DFT results

hafnia in No. 29, N_O–Ta_Hf center, ground-state structure at each charge state q
functional: r²SCAN
remark: not checked against measurements
relaxation volume (charge state +1, electron reservoir at the VBM): -1.7 Å3
V_rel (q = +1, EF = CBM): 0.1 Å3

α-cristobalite SiO2(101) with 4.9 single silanols per nm², band of the Si-O stretch of OH bonded to Hf and Si (one mode per cell) at the reacting site after the step O-Hf(OMe)3* + H2O → O-Hf(OH)(OMe)2* + MeOH (earlier: Hf(OMe)4 monomer binds at O-H and loses OMe as MeOH), 1.6 nm² cell
functional: rev-vdW-DF2
remark: the product may have lower forms
average interatomic distance in the bonds that stretch: 1.680 Å

C diffusion along the Σ3 (111)[1-10] symmetric tilt grain boundary in bcc Mo
functional: r²SCAN
remark: this method missed its lab check
sum of migration energy along [1-10] and any defect formation energy: 1.93 eV
sum of migration energy along [11-2] and any defect formation energy: 1.97 eV
minimum activation energy over directions, referenced to bulk diffusion: 0.61 eV
Qgb − Qv + E_seg (minimum over directions, E_seg < 0 for segregation): -1.82 eV

amorphous phase of AlN, reaction Al-N + H2S → Al-SH + H-N of one molecule with one Al-N bond, site: one bond selected for low TS energy, length: 1.84 Å, attacked Al neighbours: 4 N, leaving N neighbours: 4 Al, angles to the bond at N: 87°, 119°, 125°
functional: r2SCAN on r2SCAN+rVV10 geometries
remark: barely checked against measurements; a learned potential made the glass; other bonds change too; probably about 0.2 eV too low, to judge by coupled cluster on molecules; the search is unsure in glasses with a metal; the attacked bond doesn't fully break
relative TS energy ΔETS (w.r.t. the gas-phase reactant and guest-free glass): 2.37 eV
barrier to reaction from the molecule's energetically most favourable state beside the bond: 0.67 eV

initially bare 4H-SiC(11-20), after adsorbing 14.9 HCl per nm², reaction HCl(g) → HCl(surface, split or whole), 1.07 nm² cell
functional: r2SCAN+rVV10
remark: this method missed its lab check on metals; a rebuilt layer, which a real surface needn't reach
cumulative average reaction energy up to this coverage, starting from zero: -2.03 eV
interval-averaged reaction energy (coverage from 11.2/nm² to the current coverage): -0.62 eV

ruthenium metal in No. 194, complex of an interstitial O atom and a substitutional S_Ru defect, supercell: 96 sites, separation: 2.11 Å, shared host neighbors: none, Ru neighbors of O: 3
functional: PBEsol on rescaled r2SCAN geometries
remark: not checked against measurements; the interaction reaches far, so further shells and periodic images may matter
binding energy (positive for attraction): 1.326 eV